[r2SCAN+U] MnAuF3 in Pmma, No. 51: volumetric mass density = 6.26 g/cm^3, decomposition energy ΔEd (compound minus competing phases) = 259 meV atom⁻¹
[HSE06 hybrid DFT] ZnGa2S4 in P-3m1: theoretical direct band gap = 0.93 eV
[r2SCAN+rVV10] FePb2Sb in P4/nmm, No. 129: volume per atom = 26.4 Å³ per atom
[r2SCAN+U+rVV10] Bi2Ni2O5 in P-1, No. 2: maximum magnetic moment on an individual atom = 1.66 μ_B, saturation magnetization = 0.00 T, min(E_non-FM) − EFM = -9 meV per magnetic atom
[HSE06 hybrid DFT] Cu4MgO5 in C2/c: theoretical bandgap = 3.26 eV
[r2SCAN+U+rVV10] BiCrGeO5 in Pnnm, No. 58: volume per atom = 11.8 Å³ per atom
[vdW-DF-cx] Ge6As2Te9 in R3m, No. 160: net magnetic moment μ = 0.00 μB/atom
[r2SCAN meta-GGA] CrNiC in Pmm2, No. 25: net magnetic moment μ = 0.16 μB/atom
[r2SCAN meta-GGA] ScHf5Nb2Mn11 in Pm: bulk modulus = 93 GPa
[r2SCAN+U] MnInO2(BO3) in P-1, No. 2 (remark: the magnetic order is undecided): net magnetic moment μ = 0.38 μB/atom
[r2SCAN meta-GGA] Mn2RuSn in Pmmn: formation energy per atom = -0.07 eV/atom
[r2SCAN meta-GGA] LaYCo2C2 in P-4m2, No. 115: volume per atom = 16.4 Å³ per atom
[HSE06 hybrid DFT] Fe3O4 in R-3, No. 148: maximum magnetic moment on an individual atom = 3.74 μ_B, saturation magnetization = 0.00 T, min(E_non-FM) − EFM = -233 meV per magnetic atom [measured: Fe3O4 (Fd-3m): ordered moment = 3.82 μB (single crystal, for Fe, 298 K, A (tetrahedral) site, 1.2% Ti, room temperature uncertain); Fe3O4 (inverse spinel, Fd-3m): saturation magnetisation = 0.603 T (saturation)]
[r2SCAN+rVV10] RhSiSb in P21/c, No. 14: volumetric mass density = 7.72 g/cm^3, decomposition energy ΔEd (compound minus competing phases) = 179 meV atom⁻¹, E_coh = 4.88 eV/atom, density of states at the Fermi level = 0.38 per eV per atom
[r2SCAN meta-GGA] YInTiO5 in P-4m2, No. 115: volume per atom = 12.2 Å³ per atom
[r2SCAN meta-GGA] BaScCo3 in R3m, No. 160: net magnetic moment μ = 0.72 μB/atom
[r2SCAN meta-GGA] (201) YMgCu4 surface in Cmmm, No. 65: electron work function = 3.53 eV
[r2SCAN+U] AuCrF3 in P4/nmm, No. 129: formation energy per atom = -2.08 eV/atom
[r2SCAN+U] TlFeO(CO3) in Pbcm: volumetric mass density = 5.18 g/cm^3, decomposition energy ΔEd (compound minus competing phases) = 61 meV atom⁻¹
[a test of r2SCAN+U's magnetic order (no splitting calculated)] NiTeO4 in P-421m, No. 113 (remark: not an altermagnet): mean AM spin splitting at the HSE06 level = 0.000 eV
[r2SCAN+U] SnV3O8 in P1: maximum magnetic moment on an individual atom = 0.85 μ_B, saturation magnetization = 0.28 T, min(E_non-FM) − EFM = 5 meV per magnetic atom
[r2SCAN meta-GGA] ScGeNbO6 in Pbca, No. 61: formation energy per atom = -2.82 eV/atom
[r2SCAN meta-GGA] Sc2RhO5 in C2/c, No. 15 (remark: the magnetic order is undecided): net magnetic moment μ = 0.12 μB/atom
[r2SCAN+U] CuSnO3 in P-1, No. 2: theoretical bandgap = 2.24 eV